Calculated properties

When Ge substituting for Ga in CuCd2GaS4 in Cm (1 in 4) is calculated with DFT-PBEsol (remark: doubtful), the cell spin magnetic moment is 0.333 μ_B and the highest spin magnetic moment among all atomic sites is 0.054 μ_B.